{"formula": "Zr₂PbC MAX phase", "xc": "DFT-HSE06", "N(E) within ~0.2 eV of EF [states/eV per atom]": 0.347}